Simulation summary

We ran r2SCAN+rVV10 on SnAgFrCl2F4 [No. 5] (+1.6% biaxial strain parallel to (001)) and found that its effective mass of electrons is 0.58 m0.